Q: What does optB86b-vdW give for a bilayer of GaSe-type Ga2SSe (S-Ga-Ga-Se from the bottom) on H-MoTe2 in AbA CbbC stacking (sites lettered from the bottom, anions in capitals, strained to a common lattice) (remark: not checked against measurements)?
A: The electrostatic potential step Δφ across the slab (vacuum above minus below) is 251.9 mV, the wavenumber of the rigid-layer shear mode is 13.3 1/cm and the layer-breathing mode (LBM) frequency for rigid layers is 23.8 1/cm.

Task: estimate the rev-vdW-DF2 in Quantum ESPRESSO on VASP's geometries result for PtSSe (Se/Pt/S, bottom to top) atop monolayer PtS2, AbC AcB stacking (sites lettered from the bottom, anions in capitals, strained to a common lattice) (remark: not checked against measurements; a Janus layer's step is sensitive to this code's pseudopotentials).
Answer: electrostatic potential step Δφ across the slab (vacuum above minus below) -355.8 mV

Task: estimate the optB86b-vdW result for a bilayer of GaSe-type Ga2SeTe (Se-Ga-Ga-Te from the bottom) on ZrSe2 in AbC AbbA stacking (sites lettered from the bottom, anions in capitals, strained to a common lattice) (remark: not checked against measurements; rough, as the gap is nearly or fully closed).
Answer: electrostatic potential step Δφ across the slab (vacuum above minus below) 408.7 mV, wavenumber of the rigid-layer shear mode 16.4 1/cm and layer-breathing mode (LBM) frequency for rigid layers 28.0 1/cm

Task: estimate the rev-vdW-DF2 result for the MoSSe/MoSSe bilayer (AbA BcB, bottom layer Se-Mo-S, top layer S-Mo-Se, both read upward) (under a vertical pressure of 4 GPa, sites lettered from the bottom, anions in capitals) (remark: not checked against measurements).
Answer: electrostatic potential step Δφ across the slab (vacuum above minus below) -126.7 mV, wavenumber of the rigid-layer shear mode 30.6 1/cm, layer-breathing mode (LBM) frequency for rigid layers 53.3 1/cm, energy separation of the two uppermost valence bands at the K point 135 meV and V_top − V_bottom (mean electrostatic potential at each layer's atoms) -123.8 mV

Q: What does optB86b-vdW give for a bilayer of GaSe-type In2SeTe (Se-In-In-Te from the bottom) midway between AbbA BccB and AbbA CaaC stacking (sites lettered from the bottom, anions in capitals) (remark: not checked against measurements)?
A: The electrostatic potential step Δφ across the slab (vacuum above minus below) is 521.5 mV.

Task: estimate the HSE06-D3(BJ) on r²SCAN+rVV10 geometries result for a ZrSe2-supported SnSSe layer (S-Sn-Se bottom to top) in the registry halfway between AbC AcB and AbC BaC (sites lettered from the bottom, anions in capitals, strained to a common lattice) (remark: not checked against measurements).
Answer: electrostatic potential step Δφ across the slab (vacuum above minus below) 304.1 mV